Simulation summary

HfNbSi2O8 [I-4, No. 82] / SevenNet-0 (machine-learned potential) / lowest q = 0 optical phonon frequency ν_opt (minus sign if imaginary): 132.3 cm-1
strontium cadmium lead telluride Sr4Cd4Pb3Te3 [Cm, No. 8] / PET-OMAD-S (machine-learned potential) / lowest q = 0 optical phonon frequency ν_opt (minus sign if imaginary): 23.68 cm-1
SnSi5 [Imm2], at 1 GPa / GFN1-xTB (tight binding) / lowest q = 0 optical phonon frequency ν_opt (minus sign if imaginary): 70.73 cm-1
Ga2TeSe, 2D sheet, +3% uniaxial strain along the shortest lattice vector / PET-OMat-S+D3(BJ) (machine-learned potential) / lowest q = 0 optical phonon frequency ν_opt (minus sign if imaginary): 45.29 cm-1
tungsten disulfide, 2D sheet / Stillinger-Weber (force field) / lowest q = 0 optical phonon frequency ν_opt (minus sign if imaginary): 276.8 cm-1
copper tungsten sulfide, 2D sheet, uniaxially strained in-plane by +1%, normal to a shortest lattice vector / PBEsol / lowest q = 0 optical phonon frequency ν_opt (minus sign if imaginary): 95.06 cm-1
TiGeO4 [P2_1/c, No. 14], -4.5% uniaxial deformation along [100] / PBEsol / lowest q = 0 optical phonon frequency ν_opt (minus sign if imaginary): 62.79 cm-1 / mean high-frequency relative permittivity: 6.196 / mean long-wavelength refractive index: 2.489
ZrTaSi2 [P4/mmm] / PET-OMat-S (machine-learned potential) / lowest q = 0 optical phonon frequency ν_opt (minus sign if imaginary): 48.06 cm-1